DFT results

According to rev-vdW-DF2, the Pt(111) surface with adsorbed Pt(CH$_3$C(O)CHC(CH$_2$)O) (remark: this method missed its lab check) has a formation energy (against Pt(s), CH4(g), H2O(g) and H2(g)) of 5.64 eV.
According to r2SCAN with semicore states, an O atom (bonded to 2 In and 1 Zn at 1.92 to 2.11 Å) in a-In–Ga–Zn–O with cation ratio In:Ga:Zn = 2:1:1 (defect-free, melt-quenched sample 4) (remark: such values missed their lab check; a learned potential made the glass) has a quadrupole coupling C_Q of ¹⁷O of 4.04 MHz.
According to optB88-vdW//rev-vdW-DF2, the reaction CH3CHCH3* → CH3CCH3* + H* on W(110) (remark: the same calculation in rev-vdW-DF2 missed its lab check) has an activation barrier from the adsorbed reactant of 0.54 eV.
According to DFT-HSE06, As on Si's site next to a vacancy of O in α-quartz SiO2 (P3221) (in its lowest form at each charge) (remark: the supercell may bias an open shell's anisotropy; not checked against measurements) has a slope of the formation energy with tensile biaxial strain in the (001) plane (charge 0) of 12 meV/%, a slope of the formation energy with tensile strain under uniaxial stress along [100] (charge 0, minimum over orientations) of 0 meV/% and a slope of the formation energy with tensile strain under uniaxial stress along [100] (charge 0, maximum over orientations) of 15 meV/%.
At the LAK on r2SCAN geometries level, an O atom (neighbours Ga at 1.93 Å (which has 3 O), In at 2.18 Å (6 O), In at 2.18 Å (5 O), In at 2.23 Å (4 O); 2.77 Å from the defect) at an O vacancy holding one H (charge 0; as H on metal; the missing O was bonded to 2 In and 1 Ga; nearest metals Ga at 2.1 Å, Ga at 2.3 Å, In at 2.5 Å, In at 2.7 Å and In at 3.4 Å) in amorphous InGaZnO4 (remark: a learned potential made the glass; it may ionize in a larger cell; this form is never the stable one in HSE06) shows a net s spin on the atom (in its PAW sphere) of 0.009 electrons and a net p spin on the atom (in its PAW sphere) of 0.040 electrons.
At the r2SCAN with HSE06 band edges + a hydrogenic model with r2SCAN's band mass level, tantalum replacing indium (TaIn) in hexagonal InN (remark: an unsure finite-size correction; spin-orbit coupling matters here, and is left out; less sure for a partly filled d or f shell; this method missed its lab check) shows a transition level above valence band (+2/+1) of 0.66 eV, a transition level below conduction band (+2/+1) of 0.02 eV, a transition level above valence band (+1/0) of 0.67 eV and a transition level below conduction band (+1/0) of 0.01 eV.
According to LAK on r2SCAN geometries, an O atom (neighbours In at 2.12 Å (which has 4 O), In at 2.13 Å (6 O), In at 2.15 Å (5 O); 2.91 Å from the defect) at an O vacancy (charge +1; the missing O was bonded to 1 In and 3 Zn; nearest metals Zn at 2.0 Å, In at 2.0 Å, Zn at 2.3 Å, Zn at 2.4 Å and Zn at 3.6 Å) in amorphous ternary oxide containing indium and zinc in a mole ratio of 1 to 5 (remark: a learned potential made the glass; this form is never the stable one in HSE06) has a net s spin on the atom (in its PAW sphere) of 0.005 electrons and a net p spin on the atom (in its PAW sphere) of 0.070 electrons.
At the PBEsol ΔSCF on r2SCAN+rVV10 geometries level, an O atom (bonded to C, and to Ru of the surface; one of 2 alike) of intact adsorbed Co(CO)3(NO) on bare RuAl(110) (coverage 1.00 per nm²) (remark: not checked against measurements; at best metastable, as a reacted form is lower) shows a core-level O 1s binding-energy shift (relative to O bonded to C in gaseous Co(CO)3(NO), after adding the adsorbate-free surface's work function) of -4.25 eV.